Calculations on the point defect Zn_{La} in double perovskite La2ZnTiO6 with r²SCAN with HSE06 band edges yield a transition level above valence band (+1/-1) of 0.62 eV.
With r²SCAN with HSE06 band edges, we obtain for the point defect Fe_{Mg} in SrMg2N2 (P-3m1, No. 164) a transition level above valence band (+4/+3) of 0.19 eV and a transition level above valence band (+3/+2) of 0.24 eV.
Calculations on the point defect Se_{Ge} in Ge3TeSe2 (P3m1, No. 156) (Wyck. 1b, frac. coords. 1/3 2/3 0.32) with DFT-HSE06 (remark: further charges may be stable) yield a transition level above valence band (0/-2) of 0.18 eV and a transition level below conduction band (0/-2) of 0.51 eV.
With DFT-HSE06, we obtain for C vacancy in LiCa2C3H (P4/mbm) (site 2d at 0 0.5 0) a transition level above valence band (+2/+1) of 1.00 eV, a transition level below conduction band (+2/+1) of 0.99 eV, a transition level above valence band (+1/0) of 1.19 eV, a transition level below conduction band (+1/0) of 0.80 eV, a transition level above valence band (0/-1) of 1.62 eV and a transition level below conduction band (0/-1) of 0.38 eV.
Calculations on the point defect Ga_{i} in MgGaF5 (C2221, No. 20) with r²SCAN with HSE06 band edges (remark: further charges may be stable) yield a transition level above valence band (+3/+1) of 5.43 eV and a transition level below conduction band (+3/+1) of 2.90 eV.
Calculations on W on Ta's site in M-YTaO4 (C2/c) with r²SCAN with HSE06 band edges (remark: further charges may be stable) yield a transition level above valence band (+1/0) of 4.02 eV, a transition level below conduction band (+1/0) of 1.70 eV, a transition level above valence band (0/-1) of 4.72 eV, a transition level below conduction band (0/-1) of 0.99 eV, a transition level above valence band (-1/-3) of 5.47 eV and a transition level below conduction band (-1/-3) of 0.24 eV.
Calculations on Te vacancy in CuInTe2 (I-42d) with DD-RSH-CAM yield a transition level above valence band (0/-1) of 1.08 eV, a transition level below conduction band (0/-1) of 0.26 eV, a transition level above valence band (-1/-2) of 1.09 eV and a transition level below conduction band (-1/-2) of 0.25 eV.
Calculations on the point defect V_{Te} in InTe (R-3m, No. 166) with DD-RSH-CAM yield a transition level above valence band (0/-1) of 0.67 eV, a transition level below conduction band (0/-1) of 0.50 eV, a transition level above valence band (-1/-2) of 0.78 eV and a transition level below conduction band (-1/-2) of 0.39 eV.
With r²SCAN with HSE06 band edges, we obtain for the point defect Ti_{Nb} in Ba3Nb2O2(PO4)4 (P-1, No. 2) a transition level above valence band (0/-1) of 1.54 eV and a transition level below conduction band (0/-1) of 3.35 eV.
With DFT-HSE06, we obtain for the point defect Pt_{Ge} in zinc-blende GeSi a transition level above valence band (+1/0) of 0.25 eV, a transition level below conduction band (+1/0) of 0.85 eV, a transition level above valence band (0/-1) of 0.75 eV and a transition level below conduction band (0/-1) of 0.35 eV.
With PBE0, we obtain for the (H_{i} + H_{i}) complex in rhombohedral LaAlO3 a transition level above valence band (+2/0) of 3.75 eV and a transition level above valence band (0/-2) of 5.80 eV.
Calculations on the point defect Gd_{Cd} in CdIn4P4Se (R3m, No. 160) with r²SCAN+rVV10 with HSE06 band edges (remark: 4f levels left out) yield a transition level above valence band (+1/0) of 1.24 eV and a transition level below conduction band (+1/0) of 0.01 eV.
With DFT-HSE06, we obtain for the point defect Mo_{V} in BiZn2VO6 (P-1, No. 2) a transition level above valence band (0/-1) of 3.37 eV and a transition level below conduction band (0/-1) of 0.68 eV.
Calculations on the point defect F_{O} in aragonite-type SrCO3 (Wyckoff 4c, x = 0.1, y = 0.25, z = 0.59) with r²SCAN with HSE06 band edges (remark: further charges may be stable) yield a transition level above valence band (+1/-1) of 3.48 eV and a transition level below conduction band (+1/-1) of 2.97 eV.
With r²SCAN with HSE06 band edges, we obtain for the point defect Ge_{Cd} in β-NaFeO2-type CdGeN2 (remark: further charges may be stable) a transition level above valence band (+2/+1) of 2.19 eV.
Calculations on the point defect Ga_{i} in La3GaO6 (Cmc21, No. 36) with r²SCAN with HSE06 band edges yield a transition level above valence band (-1/-2) of 4.16 eV, a transition level below conduction band (-1/-2) of 1.32 eV, a transition level above valence band (-2/-3) of 4.64 eV and a transition level below conduction band (-2/-3) of 0.84 eV.
Calculations on the point defect Pb_{Bi} in Bi3(TeO6)(BO3) (P63, No. 173) with r²SCAN with HSE06 band edges (remark: further charges may be stable) yield a transition level above valence band (+1/-1) of 1.11 eV and a transition level below conduction band (+1/-1) of 2.92 eV.
Calculations on the point defect Pm_{Ge} in BeGeP2 (I-42d, No. 122) with DFT-HSE06 (remark: 4f levels left out) yield a transition level above valence band (+1/0) of 0.03 eV, a transition level below conduction band (+1/0) of 1.59 eV, a transition level above valence band (0/-1) of 0.27 eV and a transition level below conduction band (0/-1) of 1.35 eV.
With DFT-HSE06, we obtain for Cl on S's site in TlGeS2 (Pnma) (site 4c at 0.01 0.25 0.92) a transition level above valence band (+1/-1) of 1.35 eV and a transition level below conduction band (+1/-1) of 0.76 eV.
Calculations on the point defect V_{Sn} in ZnIn2SnP4 (I-42m, No. 121) with DFT-HSE06 yield a transition level above valence band (+2/0) of 0.44 eV and a transition level below conduction band (+2/0) of 1.02 eV.
With DFT-HSE06, we obtain for the point defect Cl_{O} in CuNb3O8 (P21/c, No. 14) (Wyckoff 4e, x = 0.15, y = 0.07, z = 0.45) (remark: further charges may be stable) a transition level above valence band (+1/0) of 1.27 eV and a transition level below conduction band (+1/0) of 0.51 eV.
With DFT-HSE06, we obtain for the point defect As_{Ge} in chalcopyrite BeGeAs2 (remark: further charges may be stable) a transition level above valence band (+1/0) of 0.85 eV and a transition level below conduction band (+1/0) of 0.44 eV.
With r²SCAN with HSE06 band edges, we obtain for interstitial B in MgB2C2 (Cmce) (remark: further charges may be stable) a transition level above valence band (+3/+1) of 0.68 eV, a transition level below conduction band (+3/+1) of 1.22 eV, a transition level above valence band (+1/0) of 0.98 eV, a transition level below conduction band (+1/0) of 0.92 eV, a transition level above valence band (0/-1) of 1.19 eV and a transition level below conduction band (0/-1) of 0.70 eV.
Calculations on the point defect Pt_{Zr} in monoclinic ZrO2 (P21/c, No. 14) with r²SCAN with HSE06 band edges yield a transition level above valence band (+2/+1) of 0.41 eV, a transition level below conduction band (+2/+1) of 4.80 eV, a transition level above valence band (+1/0) of 1.07 eV and a transition level below conduction band (+1/0) of 4.14 eV.
With r²SCAN with HSE06 band edges, we obtain for the point defect W_{Nb} in tetragonal LaNbO4 a transition level above valence band (+1/0) of 4.49 eV, a transition level below conduction band (+1/0) of 1.29 eV, a transition level above valence band (0/-1) of 5.26 eV and a transition level below conduction band (0/-1) of 0.52 eV.
Calculations on the point defect V_{Mg} in MgSnO3 (R3c, No. 161) with DFT-HSE06 (remark: further charges may be stable) yield a transition level above valence band (+4/+3) of 0.13 eV, a transition level below conduction band (+4/+3) of 4.01 eV, a transition level above valence band (+3/+2) of 0.54 eV, a transition level below conduction band (+3/+2) of 3.61 eV, a transition level above valence band (+2/0) of 1.08 eV and a transition level below conduction band (+2/0) of 3.07 eV.
Calculations on O on Bi's site in DyNiBi (F-43m) with DFT-HSE06 (remark: 4f levels left out) yield a transition level above valence band (0/-1) of 0.14 eV and a transition level below conduction band (0/-1) of 0.17 eV.
With DFT-HSE06, we obtain for Te vacancy in Sn3TeSe8 (R-3m) (remark: further charges may be stable) a transition level above valence band (+2/0) of 0.25 eV and a transition level below conduction band (+2/0) of 0.06 eV.
With r²SCAN with HSE06 band edges, we obtain for the point defect Nb_{Ti} in MgAl2TiO6 (R3, No. 146) (remark: further charges may be stable) a transition level above valence band (+1/0) of 4.44 eV and a transition level below conduction band (+1/0) of 0.80 eV.
With DFT-r2SCAN, we obtain for the point defect Cu_{Hf} in a-Hf33.33O66.67 (site-averaged) (remark: the same calculation in HSE06 failed its lab check; a learned potential made the glass) a transition level above valence band (-1/-2) of 1.25 eV and a transition level above valence band (-2/-3) of 2.77 eV.
Calculations on the point defect O_{i} in low clinoenstatite MgSiO3 with DFT-HSE06 (remark: further charges may be stable) yield a transition level above valence band (0/-1) of 2.73 eV, a transition level below conduction band (0/-1) of 4.01 eV, a transition level above valence band (-1/-2) of 3.08 eV and a transition level below conduction band (-1/-2) of 3.65 eV.
Calculations on the (Si_{Al} + V_{O}) complex in theta-Al2O3 (C2/m, No. 12) with PBE0 (remark: some electrons of Si_Al–v_O(-4) may be the host's own; Si_Al–v_O(-4) may not be converged) yield a transition level above valence band (-1/-4) of 6.88 eV.